CuHg2BSe2S2 [P-4], 2 + 2 superlattice by r2SCAN meta-GGA -> strong optical absorption onset E_onset at 10 μm⁻¹ 1.511 eV, reflectance at 589 nm 34.60 %, refractive index at a wavelength of 589 nm 3.480, imaginary part of the refractive index at 589 nm 1.102, refractive index at a wavelength of 193 nm 1.982, imaginary part of the refractive index at 193 nm 1.631